{"compound": "Cd12S9Te2Se", "space_group": "P31m, No. 157", "method": "r2SCAN", "density [g/cm³]": 5.012, "mean distance to the nearest neighbour [Å]": 2.574, "lattice constant a [Å]": 7.369, "lattice constant c [Å]": 13.89, "mean distance from Se to its 4 nearest neighbours [Å]": 2.631, "mean distance from Te to its 4 nearest neighbours [Å]": 2.776}
{"compound": "Mo3WTe5Se3", "space_group": "Pm, No. 6", "method": "r2SCAN+rVV10", "density [g/cm³]": 7.729, "mean distance to the nearest neighbour [Å]": 2.614, "lattice constant a [Å]": 5.969, "lattice constant b [Å]": 3.453, "lattice constant c [Å]": 14.04, "β of the conventional cell [°]": 90.84}